Formula  Space group  Theory  Result
orthorhombic Al4Au2Ca  Pnma  r2SCAN  plasma energy 4.24 eV; RMS Fermi velocity 6.72 ×10⁵ m/s; product of electrical resistivity ρ and carrier mean free path λ 19.5 ×10⁻¹⁶ Ω m²; ω_p,min 2.18 eV; plasma frequency along the direction where it is highest 5.97 eV; ρλ product along the best axis 10.2 ×10⁻¹⁶ Ω m²
Sr2MnAlSe5  Cmc21  r²SCAN+rVV10  Al quadrupolar coupling magnitude 4.85 MHz; highest zero-field quadrupole resonance frequency of the Al nuclei 1.39 MHz
rhodochrosite (manganous carbonate)  R-3c  r²SCAN+U  splitting between the top valence band and the next same-spin band 0.09 eV
monoclinic PtCuLa2O6  P21/m  r2SCAN  calculated bandgap 0.9 eV